Cu-Zn compound CuZn₃ in Pmmn; r2SCAN; wavelength of the dip in reflectivity 660 nm; reflectance R(λ_dip) 33 %
sodium calcium neptunium selenide (Na₂CaNpSe₄) in P2/m; r²SCAN+rVV10; calcium electric field gradient (V_zz) 0.66 ×10²¹ V/m²; Ca quadrupolar asymmetry parameter η_Q 0.28; magnitude of the Ca quadrupole coupling constant 0.651 MHz; frequency of the uppermost Ca NQR line 0.138 MHz